Simulation summary

Formula	Symmetry	Case	Method	Result
ruthenium metal	P63/mmc	Au solute atom at the (0001) surface, unreconstructed, with the A step (close-packed, with a square microfacet), on the vicinal (01-19) surface with terraces 10.5 Å wide on average, between A and B steps in turn, one Au per 8.1 Å of step, with Au as an adatom on the terrace, in an hcp hollow	GGA-PBEsol	vertical distance above the unrelaxed terrace plane 2.10 Å; minimum Au-Ru distance 2.66 Å
Cu	Fm-3m	solute Ru on the (111) surface, unreconstructed, with the B step (close-packed, with a triangular microfacet), on the vicinal (332) surface with terraces 11.7 Å wide, one Ru per 7.6 Å of step, with Ru as an adatom on the terrace, in an fcc hollow	GGA-PBEsol	vertical distance above the unrelaxed terrace plane 1.74 Å; minimum Ru-Cu distance 2.37 Å